DFT results

When a Ga atom (bonded to 4 O; 3.15 Å from the defect) at an O vacancy holding one H (charge -1; as H on metal; the missing O was bonded to 3 Ga; nearest metals Ga at 1.7 Å, Ga at 1.9 Å, Ga at 2.1 Å, Ga at 3.1 Å and Ga at 3.3 Å) in a-Ga₂O₃ is calculated with r²SCAN (remark: not checked against measurements; a learned potential made the glass; metals trap two of the electrons; includes a lasting rearrangement of the glass; without the cell's charged background, about 0.2 eV higher per unit of positive charge; with the core hole its sign may differ), the initial-state Ga 1s binding-energy shift (relative to its element's mean in the defect-free film) is 0.04 eV and the initial-state Ga 1s binding-energy shift (relative to the same atom without the defect) is -0.16 eV.
When a Ga atom (bonded to 4 O; 1.88 Å from the defect) at an O vacancy (charge +2; the missing O was bonded to 1 In and 2 Ga; nearest metals Ga at 1.9 Å, In at 2.2 Å, Ga at 2.3 Å, Ga at 3.2 Å and Ga at 3.3 Å) in amorphous In-Ga-O with In:Ga = 1:5 is calculated with r²SCAN (remark: not checked against measurements; a learned potential made the glass; without the cell's charged background, about 0.2 eV higher per unit of positive charge; with the core hole its sign may differ), the initial-state Ga 1s binding-energy shift (relative to its element's mean in the defect-free film) is 0.18 eV and the initial-state Ga 1s binding-energy shift (relative to the same atom without the defect) is 0.12 eV.
When a Ga atom (bonded to 5 O; 2.80 Å from the defect) at interstitial H (charge +1; as a hydroxyl; nearest metals Ga at 2.5 Å, Ga at 2.5 Å, Ga at 2.8 Å, Ga at 2.8 Å and In at 3.0 Å) in amorphous In-Ga-Zn oxide (In:Ga:Zn = 1:4:1) is calculated with r²SCAN (remark: not checked against measurements; a learned potential made the glass; without the cell's charged background, about 0.2 eV higher per unit of positive charge; with the core hole its sign may differ), the initial-state Ga 1s binding-energy shift (relative to its element's mean in the defect-free film) is 0.06 eV and the initial-state Ga 1s binding-energy shift (relative to the same atom without the defect) is 0.14 eV.
We ran r²SCAN on a Ga atom (bonded to 4 O; 3.00 Å from the defect) (the higher in shift of 2 such) at interstitial H (charge -1; as a hydroxyl; nearest metals Zn at 2.2 Å, Zn at 2.4 Å, Ga at 2.5 Å, Ga at 3.0 Å and Ga at 3.0 Å) in amorphous Ga-Zn-O with Ga:Zn = 1:1 (remark: not checked against measurements; a learned potential made the glass; metals trap two of the electrons; includes a lasting rearrangement of the glass; without the cell's charged background, about 0.2 eV higher per unit of positive charge; with the core hole its sign may differ) and found that its initial-state Ga 1s binding-energy shift (relative to its element's mean in the defect-free film) is 0.54 eV and its initial-state Ga 1s binding-energy shift (relative to the same atom without the defect) is 0.31 eV.
We ran r²SCAN on a Ga atom (bonded to 5 O; 3.88 Å from the defect) at interstitial H (charge -1; as H on metal; nearest metals Ga at 1.6 Å, Ga at 1.6 Å, Ga at 2.9 Å, Ga at 3.0 Å and Ga at 3.3 Å) in amorphous Ga-Zn-O with Ga:Zn = 5:1 (remark: not checked against measurements; a learned potential made the glass; usually not the lowest form at this charge; without the cell's charged background, about 0.2 eV higher per unit of positive charge; with the core hole its sign may differ) and found that its initial-state Ga 1s binding-energy shift (relative to its element's mean in the defect-free film) is -0.12 eV and its initial-state Ga 1s binding-energy shift (relative to the same atom without the defect) is 0.13 eV.
We ran r²SCAN on a Ga atom (with a share of the trapped electrons; neighbours O at 1.85, 1.90 and 1.93 Å; nearest metal Ga at 2.44 Å; 1.69 Å from the defect) at an O vacancy (charge 0; the missing O was bonded to 1 In and 2 Ga; nearest metals Ga at 1.7 Å, Ga at 1.8 Å, In at 2.6 Å, In at 3.2 Å and Zn at 3.5 Å) in a-In–Ga–Zn–O with cation ratio In:Ga:Zn = 2:3:1 (remark: not checked against measurements; a learned potential made the glass; with the core hole its sign may differ) and found that its initial-state Ga 1s binding-energy shift (relative to its element's mean in the defect-free film) is 0.28 eV and its initial-state Ga 1s binding-energy shift (relative to the same atom without the defect) is 0.02 eV.
When a Ga atom (bonded to 4 O; 2.55 Å from the defect) at an O vacancy (charge +2; the missing O was bonded to 2 Ga and 2 Zn; nearest metals Ga at 2.1 Å, Zn at 2.2 Å, Zn at 2.5 Å, Ga at 2.6 Å and Ga at 3.4 Å) in a-In–Ga–Zn–O with cation ratio In:Ga:Zn = 1:2:1 is calculated with r²SCAN (remark: not checked against measurements; a learned potential made the glass; without the cell's charged background, about 0.2 eV higher per unit of positive charge; with the core hole its sign may differ), the initial-state Ga 1s binding-energy shift (relative to its element's mean in the defect-free film) is 0.77 eV and the initial-state Ga 1s binding-energy shift (relative to the same atom without the defect) is 0.55 eV.
We ran r²SCAN on a Ga atom (bonded to 4 O; 3.80 Å from the defect) at interstitial H (charge +1; as a hydroxyl; nearest metals Zn at 2.3 Å, Ga at 2.4 Å, Zn at 2.8 Å, Ga at 3.0 Å and Ga at 3.1 Å) in amorphous Ga-Zn oxide (Ga:Zn = 2:1) (remark: not checked against measurements; a learned potential made the glass; without the cell's charged background, about 0.2 eV higher per unit of positive charge; with the core hole its sign may differ) and found that its initial-state Ga 1s binding-energy shift (relative to its element's mean in the defect-free film) is 0.79 eV and its initial-state Ga 1s binding-energy shift (relative to the same atom without the defect) is 0.04 eV.
When a Ga atom (with a share of the trapped electrons; neighbours O at 1.86, 1.87 and 1.89 Å; nearest metal In at 2.54 Å; 3.36 Å from the defect) at interstitial H (charge -1; as a hydroxyl; nearest metals Ga at 2.4 Å, Ga at 2.7 Å, Ga at 2.7 Å, In at 2.7 Å and In at 2.8 Å) in a-In–Ga–Zn–O with cation ratio In:Ga:Zn = 1:3:2 is calculated with r²SCAN (remark: not checked against measurements; a learned potential made the glass; metals trap two of the electrons, and in HSE06 such forms are almost never as stable as charge +1; without the cell's charged background, about 0.2 eV higher per unit of positive charge; with the core hole its sign may differ), the initial-state Ga 1s binding-energy shift (relative to its element's mean in the defect-free film) is 0.11 eV and the initial-state Ga 1s binding-energy shift (relative to the same atom without the defect) is 0.29 eV.
When a Ga atom (bonded to 4 O; 2.94 Å from the defect) at an O vacancy holding one H (charge -1; as H on metal; the missing O was bonded to 4 In; nearest metals In at 2.1 Å, In at 2.2 Å, In at 2.3 Å, In at 2.4 Å and Ga at 2.7 Å) in amorphous In-Ga-O with In:Ga = 2:1 is calculated with r²SCAN (remark: not checked against measurements; a learned potential made the glass; it may ionize in a larger cell; metals trap two of the electrons, and in HSE06 such forms are almost never as stable as charge +1; without the cell's charged background, about 0.2 eV higher per unit of positive charge; with the core hole its sign may differ), the initial-state Ga 1s binding-energy shift (relative to its element's mean in the defect-free film) is 0.27 eV and the initial-state Ga 1s binding-energy shift (relative to the same atom without the defect) is 0.06 eV.
We ran r²SCAN on a Ga atom (bonded to 4 O; to 5 O without the defect; 3.31 Å from the defect) at an O vacancy with one H 2.3 Å away (charge -1; as H on metal; the missing O was bonded to 1 In and 3 Ga; the metals nearest to the vacant site are Ga at 1.6 Å, Ga at 1.7 Å, Ga at 2.3 Å, In at 2.7 Å and Ga at 3.3 Å) in amorphous In-Ga oxide (In:Ga = 1:2) (remark: not checked against measurements; a learned potential made the glass; metals trap two of the electrons, and in HSE06 such forms are almost never as stable as charge +1; without the cell's charged background, about 0.2 eV higher per unit of positive charge; with the core hole its sign may differ) and found that its initial-state Ga 1s binding-energy shift (relative to its element's mean in the defect-free film) is 0.10 eV and its initial-state Ga 1s binding-energy shift (relative to the same atom without the defect) is 0.03 eV.
We ran r²SCAN on a Ga atom (bonded to 4 O; 2.80 Å from the defect) at an O vacancy holding one H (charge -1; as H on metal; the missing O was bonded to 1 Ga and 2 Zn; nearest metals Zn at 1.3 Å, Zn at 2.0 Å, Ga at 2.7 Å, Ga at 3.2 Å and Ga at 3.4 Å) in amorphous Ga-Zn oxide (Ga:Zn = 1:2) (remark: not checked against measurements; a learned potential made the glass; metals trap two of the electrons, and in HSE06 such forms are almost never as stable as charge +1; without the cell's charged background, about 0.2 eV higher per unit of positive charge; with the core hole its sign may differ) and found that its initial-state Ga 1s binding-energy shift (relative to its element's mean in the defect-free film) is 0.37 eV and its initial-state Ga 1s binding-energy shift (relative to the same atom without the defect) is -0.10 eV.